With HSE06, we obtain for H_i-Ca_Ga in GaN (gallium nitride) (charge +1, spin 1/2, about C1 symmetry, nucleus: Ga with 4 N at 1.92 to 1.96 Å, 1.96 Å from the atom with the most spin) (remark: the isotropic part lacks core polarization) an isotropic hf interaction constant a of ⁶⁹Ga of -105 MHz and an anisotropic part (A∥ − a_iso)/2 of the ⁶⁹Ga hyperfine interaction of 1.91 MHz.